| crystal | case | theory | remark | log10 of the probability of reaction per impinging gas molecule at 300 °C, provided the layer does not block it |
|---|---|---|---|---|
| HCOOH(ads) → CHOH(ads) + O(ads) on Me-amd-precovered (2.5 nm⁻²) Rh(111) | 1.57 nm² cell, Me-amd: N,N'-dimethylacetamidinate | harmonic transition-state theory on optB88-vdW//rev-vdW-DF2 | the same calculation in rev-vdW-DF2 missed its lab check on clean surfaces' barriers; the barrier may be too high, as the path starts above the reactants' lowest state; any barrier to entering the layer is left out | -5.4 |